Computed values

Task: estimate the r2SCAN meta-GGA result for the (11-21) face of TiRuP (P-62m, no. 189) (outermost layer 2 P, subsurface 2 Ti).
Answer: vacuum work function 4.23 eV

Task: estimate the r2SCAN meta-GGA result for the (101) face of FeB-type thorium monosilicide (outermost layer Th, subsurface Si).
Answer: vacuum work function 3.45 eV